Simulation summary

| Crystal | Case | Theory | Remark | Result |
|---|---|---|---|---|
| MoOCl₄ + BCl₃ → Mo(BCl₂O)Cl₅ addition transition state in the gas phase | singlet channel, step 1 out of 2 | ωB97X-D3(BJ) | - | modulus of the imaginary frequency ω‡ 265 cm⁻¹; sum of Hirshfeld atomic charges Σq over the fragment from reactant 1 0.06 e |
| T-phase (P42/nmc) ZrO₂ (101) film with 6 layers of metal ions and vacuum on both sides | bare slab with 2 Y replacing surface-layer Zr and 1 oxygen vacancy per 45 Å² in-plane cell, indices in the 3.6 × 3.6 × 5.2 Å basis | r2SCAN+rVV10 | not checked against measurements; the k-mesh can miss a band edge | dopant-side surface ionization potential 6.58 eV; IP (far surface) 7.06 eV; electron affinity of the surface near the dopants 2.40 eV; E_vac − E_CBM at the far surface 2.88 eV; calculated E_gap (counting any surface states) 4.2 eV |